First-principles data

Compound  Space group  Case  Functional  Remark  Result
polar orthorhombic hafnium(IV) oxide  Pca2_1  point defect La(Hf)  HSE06  the host may rearrange around La_Hf(+1)  magnetic moment (q = +1) 2 μ_B
C16H36Ag2N4O5(10-1) surface  C2  outermost layer H (out of 3 H), subsurface H (out of CH3O), C, CH2O (out of CH3O), 2 H, 2 H (out of 3 H) and O  r²SCAN+rVV10  -  γ_surf 0.14 J m⁻²